Calculated properties

HSE06 predicts that RbNb3O8 [P21/m] has an E_f of -2.69 eV atom⁻¹.